Calculated properties

crystal & symmetry & theory & result \\
\hline
Ca$_4$LaAsSe$_4$ & I4/m & r2SCAN+rVV10 & G-modulus 37 GPa; elastic modulus (E) 92 GPa \\
rhombohedral LaOF & - & HSE06 & calculated E$_{gap}$ 5.85 eV \\